DFT results

r²SCAN run on AgIn6Au5Sn3 (P1), neutral Sn vacancy (site 2 of 3), 30-atom cell, from the pure elements finished: ΔEf = 0.4 eV
r²SCAN+SOC run on Nb14PtRu (Cmmm, No. 65), neutral niobium vacancy (site 2 of 6), 32-atom cell, from the pure elements finished: ΔEf = 3.1 eV
r²SCAN run on dittmarite-type CoH2KO5P, neutral potassium vacancy, 40-atom cell, from the pure elements (remark: doubtful) finished: ΔEf = 3.8 eV
rMS-RPBEl run on Al3GePt4Y2 (P-4m2, No. 115), neutral platinum vacancy (site 1 of 3), 30-atom cell, from the pure elements (remark: doubtful: it includes the strain energy of another functional's geometry) finished: ΔEf = 2.5 eV